DFT results

1. Nb-W compound Nb3W in R-3m, No. 166: PBEsol B0 214 GPa
2. Pd-Au-Cu compound Pd4Au2Cu5 in C2/m, No. 12, (100) slab, 19.2 Å film: r2SCAN+SOC work function φ 4.68 eV
3. ordered ScSbSe1.5Te1.5 in Cm, No. 8: r2SCAN+D3(BJ) formation energy from the elements -0.86 eV per atom
4. NaO (sodium oxide) in Immm, No. 71, (010) slab, 9.7 Å film: PBEsol surface formation energy 0.50 J/m2